{"formula": "PtSeTe", "sg": "P3m1", "case": "neutral Se vacancy (site 4 of 4), 36-atom cell, from the pure elements", "xc": "rVV10", "formation energy [eV]": 1.68}
{"formula": "monoclinic Sr2YSbO6", "sg": "P2_1/c, No. 14", "case": "S atom occupying an O lattice site (site 3 of 3), substituted fraction x = 1/24", "xc": "HISS", "computed largest energy gap near the Fermi level [eV]": 6.108, "computed energy separation between the highest filled and lowest empty states [eV]": 6.108}
{"formula": "La4Sn3PbO4", "sg": "I4mm", "xc": "TM", "mean atomic volume [Å^3/atom]": 23.1}
{"formula": "RuIn2BiO8", "sg": "Cmmm", "case": "neutral In vacancy, 24-atom cell", "xc": "PBEsol", "DOS within ~0.4 eV of EF [states/eV per atom]": 0.304, "net magnetic moment of the simulation cell (spin only) [μ_B]": 0.000, "largest on-site spin moment [μ_B]": 0.000}
{"formula": "cubic uranium dioxide", "sg": "Fm-3m, No. 225", "case": "neutral U vacancy, simulation box of 24 atoms", "xc": "OFR2", "net magnetic moment of the simulation cell (spin only) [μ_B]": 10, "largest on-site spin moment [μ_B]": 1.500}
{"formula": "orthorhombic Au4InBi intermetallic", "sg": "Cmcm, No. 63", "case": "Pb atom occupying an In lattice site, with 25% lead", "xc": "PBEsol", "remark": "doubtful", "DOS within ~0.4 eV of EF [states/eV per atom]": 0.324}
{"formula": "orthorhombic HfSn2GeO8(100) surface", "sg": "Cmmm, No. 65", "case": "t_film = 9.9 Å", "xc": "vdW-DF3-opt2", "electron affinity [eV]": 6.04}
{"formula": "monoclinic Cs2Ga2As2O(110) surface", "sg": "C2/m, No. 12", "case": "t_film = 11.4 Å", "xc": "HISS+SOC", "remark": "doubtful: it includes the strain energy of another functional's geometry", "E_surf [J/m²]": 0.33}
{"formula": "rhombohedral Sr2AgO2Br", "sg": "R-3m, No. 166", "case": "Cd atom occupying an Ag lattice site, substituted fraction x = 1/4", "xc": "PBEsol", "remark": "doubtful: the moment doesn't fit the electron count, so bands are partly filled on this k-mesh", "net magnetic moment of the simulation cell (spin only) [μ_B]": 0.852, "largest on-site spin moment [μ_B]": 0.128}
{"formula": "H2P2ZrO6", "case": "sheet", "xc": "r²SCAN", "ionization potential [eV]": 6.92}
{"formula": "cubic radium zirconium tin oxide (Ra2ZrSnO6)", "sg": "Fm-3m, No. 225", "case": "neutral Ra on the Zr site, simulation box of 40 atoms", "xc": "mBEEF", "net magnetic moment of the simulation cell (spin only) [μ_B]": 2, "largest on-site spin moment [μ_B]": 0.346}
{"formula": "PdIn", "sg": "C2/m", "case": "neutral In vacancy (next to 6 Pd), 30-atom cell", "xc": "HSEsol", "DOS within ~0.4 eV of EF [states/eV per atom]": 0.327}